{"compound": "orthorhombic Ti4CoAl7", "space_group": "Imm2", "method": "DFT-PBE", "volume [Å³/atom]": 15.4}
{"compound": "BaSrNb2O6", "space_group": "Fm-3m", "system": "+1% biaxial strain in the (001) plane", "method": "DFT (LDA)", "volume [Å³/atom]": 13.1}